First-principles data

La₂Si₂As₂P₃H (P2₁) by r2SCAN => maximum directional lattice thermal conductivity at 300 K from the Boltzmann transport equation with r2SCAN 6.38 W/m-K
SrLaZrTaO₄N₂ (P2₁), gap: HSE06, wavelength: 775, thickness: 500 by an independent-particle absorption spectrum (r²SCAN, shifted to HSE06's gap) => calculated energy of the absorption threshold above the fundamental gap 0.30 eV, index of refraction at 775 nm 2.40, refractive-index anisotropy at 775 nm 0.060
Ca₃Y₂C₁₀ (C2/m) by r²SCAN, from the optical spectrum => Drude plasma frequency 3.28 eV
RbB2PO6 (Pna21), temperature: 300 by HSE06 => lattice part of the thermal conductivity parallel to c at 300 K (Boltzmann transport theory, HSE06 hybrid DFT) 2.93 W/m-K
TlNbO₂F₂ (Pc) by r2SCAN => high-frequency dielectric constant 4.17
MnNi2 (I41/amd) by r2SCAN => formation energy from the elements -0.2 eV per atom
rhombohedral Pb₂ScNbO₆ (R3) by HSE06 => net magnetic moment μ 0.0 μB/atom
Ba3Dy2Ag2O5Te2 (Cmcm) by r²SCAN+rVV10 => ρ_calc 7.29 g/cm3, ΔE vs. competing phases 24 meV atom⁻¹
(001)-oriented NaCa₂Y₂AsS₄ surface (C2/m) by r²SCAN+rVV10 => surface energy σ 0.8 J/m2
Ca₅Pb₃Zr₈O₂₄ (R3) by Boltzmann equation in r²SCAN => κ_L anisotropy (max/min) at 300 K from the r²SCAN phonon BTE 1.20, 300 K lattice thermal conductivity (LTC) in the lowest-κ direction from r2SCAN Boltzmann transport calculations 1.86 W/m-K, mean phonon Γ/ω (r2SCAN, 300 K) 3.6 %, average κ_L at 300 K (BTE, r2SCAN) 2.12 W/m-K
Po₂Te (C2/m) by r2SCAN => K_0 27 GPa
Tl2PbBiIn3S8 (C2/m), (001) surface by r2SCAN => surface energy σ 0.1 J/m2
LiGaSi₅As₆ (P31m) by HSE06 => calculated electronic band gap 1.3 eV
Ba₂InHO₃ (P4/nmm) by HSE06 => calculated minimum direct energy gap 4.01 eV, ρ_calc 5.92 g/cm3, ΔE vs. competing phases 72 meV atom⁻¹
(100)-oriented HgAs₂ surface (Pna2₁) by r2SCAN => surface energy σ 0.2 J/m2
FeNi8 (I4/mmm) by r2SCAN => shear modulus G 108 GPa, tensile modulus 279 GPa
(120)-oriented wurtzite-derived ZnTiN₂ surface by r2SCAN => surface energy σ 1.8 J/m2
BeHfN₂ (P3m1) by r2SCAN => net magnetic moment μ 0.0 μB/atom
Tm₁₉S₂₄ (C2/m) by r2SCAN => majority-minus-minority spin polarisation of the current 0.00 %, lowest Drude plasma frequency in any crystal direction 0.71 eV, maximum plasma frequency over all directions 3.13 eV, electron mean free path–resistivity product λρ_0 43.3 10⁻¹⁶ Ω m², resistivity–mean free path product along the most favorable axis 30.1 10⁻¹⁶ Ω m², resistivity times electron mean free path along the axis where the product is largest 335.2 10⁻¹⁶ Ω m²
Na₂SnS₂F₂ (R3̄m) by r2SCAN => shear modulus G 12 GPa, tensile modulus 32 GPa
Nd3Sc2Ga3O12 (Ia-3d) by r2SCAN => dn_avg/dP 0.10 10⁻³ per GPa, stress-optical constant C_max 3.72 per TPa, maximum M_2 (longitudinal acoustic mode) 0.27 10⁻¹⁵ s³/kg, max. Brillouin FOM (n⁷p²/ρv) 15.4 10⁻⁹ m² s/kg
Ag₅InSn (C2/c) by r²SCAN, with independent particles => extinction coefficient k of the film at 193 nm 1.32, film refractive index at 193 nm 0.97
CdTiMoO₆ (P3) by r²SCANh (remark: without LO-TO splitting) => ω_max(Γ) 834 cm^-1
Rb₂Na₂Sn₂Sb₂BrCl (R3m) by r2SCAN => cell volume per atom 34 Å³/atom